PBE predicts that Be4SiN4 [P-43m] has a crystallographic density Dx of 3.00 g/cm3, an E_compound − E_competing phases of 121 meV/atom and an energy of cohesion of 5.51 eV per atom.
r2SCAN+rVV10 gives Rb2PdI3Cl [Amm2, orthorhombic] a crystallographic density Dx of 4.14 g/cm3, an E_compound − E_competing phases of 34 meV/atom and an energy of cohesion of 2.91 eV per atom.